Calculated properties

At the ωB97M-V/SMD//B3LYP-D4 with 12 explicit outer waters and a learned potential's vibrations level, the aqueous conversion of [Hg(CH2N5)2(H2O)3] (square pyramidal, singlet, ligand bound by 2 ring N) to [Hg(CH2N5)2(H2O)] (T-shaped, singlet, ligand bound by 2 ring N) (balanced by liquid water; ligand, in any protonation state: 5-aminotetrazolate) (remark: not checked against measurements; unsure by about 10 kJ/mol) shows a change in standard Gibbs free energy at 25 °C of 21.0 kJ mol⁻¹.

At the PBEsol on r²SCAN+rVV10 geometries level, a free-standing ZrO₂ slab (parent phase: polar orthorhombic Pca21, orientation: (111), cation layers: 6) (polar axis c, with 1 × (OH⁻ added on the positive face and H⁺ added on the negative face), doped with 1 Al for Zr and 1 interstitial H per 46 Å² cell, dopants in the middle layers) (remark: not checked against measurements; sensitive to the arrangement of H; its sign can depend on which middle layer the dopants took) shows a change in E_vac(positive polar face) − E_vac(negative polar face) due to doping of -0.14 eV.

According to r²SCAN+rVV10, an isolated Au adatom on strained Rh(111) (in-plane εxx = εyy = −3%) (remark: this method missed its lab check on metal adatoms; the slab's magnetism may be an artefact) has an atomic adsorption energy with respect to the isolated atom (negative means binding) of -3.385 eV.

According to r2SCAN, AlSb (F-43m) with C on 6.25% of the Al sites (1.1×10²¹ cm⁻³) (periodic array of neutral dopants, at the undoped r2SCAN+rVV10 lattice, no spin-orbit coupling) (remark: not checked against measurements) has a C-projected weight of the conduction-band edge of 5.5 % and a conduction band edge spin splitting (minority minus majority) of 0.024 eV.

At the r2SCAN level, Ru replacing Zr in Pb₂ZrTiO₆ in R3m (remark: the spin is unsure) shows a no. of unpaired e⁻ (charge -2) of 0.0, a no. of unpaired e⁻ (charge -4) of 0.0, a local magnetic moment on the Ru atom in charge state +3, within its PAW sphere of 0.77 μB, a local magnetic moment on the Ru atom in charge state +2, within its PAW sphere of 1.39 μB, a local magnetic moment on the Ru atom in charge state +1, within its PAW sphere of 1.98 μB and a local magnetic moment on the Ru atom in charge state 0, within its PAW sphere of 1.46 μB.

According to LAK on r²SCAN geometries, an O atom (bonded to 2 In and 1 Ga; 2.08 Å from the defect) at interstitial H (charge -1; as a hydroxyl; nearest metals In at 2.8 Å, In at 2.8 Å, In at 3.0 Å, In at 3.0 Å and In at 3.2 Å) in a-InGaO (In:Ga = 2:1) (remark: such values missed their lab check; a learned potential made the glass; metals trap two of the electrons, and in HSE06 such forms are almost never as stable as charge +1; includes a lasting rearrangement of the glass) has a ¹⁷O NMR quadrupolar coupling parameter C_Q of 2.67 MHz.

At the HSE06 level, a single H substituting for one O in amorphous In–Ti oxide of composition In:Ti = 5:1 (remark: a learned potential made the glass; not checked against measurements; the RPA puts such levels lower in energy; single trapped electrons weren't searched, and may be lower in hybrids; some of its traps are shallow in r2SCAN, and may ionise in a larger cell; leaves out sites that trap nothing; at some sites another trap is over 1 eV lower) shows a standard deviation among sites of the thermodynamic charge transition level (+1/-1) of 0.26 eV and a site-to-site standard deviation of the +1/-1 thermodynamic transition level, allowing any energy-lowering hop in each charge state of 0.27 eV.

At the r²SCAN with half a core hole level, an O atom (neighbours Ga at 1.82 Å (which has 4 O), Zn at 1.95 Å (4 O), Zn at 1.96 Å (4 O)) in amorphous Ga-Zn oxide (Ga:Zn = 1:2) (defect-free, quenched sample 5, 1 eV broadening, energy scale calibrated to ZnO's measured peak) (remark: such values missed their lab check; a learned potential made the glass) shows an E_onset (O K-edge, σ = 0.25 Mb) of 532.28 eV, a spectral centroid Ec of the oxygen K-edge absorption in the range 528 to 548 eV of 538.86 eV, an energy of the 1st of 2 peaks in the oxygen K-edge X-ray absorption spectrum of 535.9 eV and an O K-edge photoabsorption peak location (no. 2 of 2) of 542.5 eV.

According to rev-vdW-DF2, a 6-atom Rh cluster on hydroxylated monoclinic HfO₂(1̄11), with 2.3 terminal OH and 2.3 bridging OH per nm² (lowest-energy isomer identified, without surface reaction) (remark: the same calculation in r2SCAN+rVV10 missed its lab check; rests on an intact structure that is metastable against reacting with the surface) has a reaction energy for dissociation into adsorbed fragments of 4 and 2 atoms of 2.54 eV and a reaction energy for dissociation into adsorbed fragments of 3 and 3 atoms of 3.89 eV.

According to ωB97X-D3(BJ), gaseous AsH(NEtMe)2 (name: bis(ethylmethylamino)arsine) has a center-to-ligand As-H separation of 1.523 angstrom, a center-to-ligand As-N separation of 1.837 angstrom, a hydrogen–arsenic–nitrogen angle of 93 degrees and a N–As–N interatomic angle of 109 degrees.

According to r²SCAN-D4//ωB97X-D3(BJ), the gas-phase dissociative ionization e⁻ + YCl2(OSiMe3) → YCl2⁺ + OSiMe3 + 2 e⁻ (remark: not checked against measurements) has a 0 K thermochemical threshold energy of 12.16 eV.

At the PBEsol level, wz-AlN:Ca,Sn with 8.33% Ca and 8.33% Sn as percentages of all cation sites (zero stress, single Al₄₀Ca₄Sn₄N₄₈ SQS, lowest-energy unconstrained switching path found, 48 f.u. reversed) (remark: not checked against measurements) shows a polarization reversal barrier of 75.1 meV per formula unit.